{"compound": "Al8CaCu4", "space_group": "I4/mmm, #139", "system": "(310) face", "method": "r2SCAN meta-GGA", "surface energy [J/m2]": 1.28}